First-principles data

With r2SCAN, we obtain for an In atom (with a share of the trapped electrons; neighbours O at 2.13, 2.16, 2.22 and 2.23 Å; nearest metal Ga at 2.68 Å; 1.6 Å from the defect) at an O vacancy (charge 0; the missing O was bonded to 2 In and 1 Ga; nearest metals In at 1.6 Å, Ga at 1.6 Å, In at 2.3 Å, In at 3.2 Å and Ga at 3.5 Å) in a-In-Ga-O (cation ratio In:Ga = 3:1) (remark: a learned potential made the glass) a change in s-orbital occupation in the atomic sphere relative to the same atom in the defect-free structure of 0.10.

Calculations on an In atom (with a share of the trapped electrons; neighbours O at 2.15, 2.25 and 2.48 Å; nearest metal Zn at 2.71 Å; 2.31 Å from the defect) at an O vacancy holding one H (charge -1; as H on metal; the missing O was bonded to 2 In and 2 Zn; nearest metals Zn at 1.8 Å, Zn at 2.0 Å, In at 2.3 Å, In at 2.7 Å and Zn at 3.4 Å) in amorphous In-Zn oxide (In:Zn = 1:5) with r2SCAN (remark: a learned potential made the glass; it may ionize in a larger cell; metals trap two of the electrons, and in HSE06 such forms are almost never as stable as charge +1) yield a change in s-orbital occupation in the atomic sphere relative to the same atom in the defect-free structure of 0.33.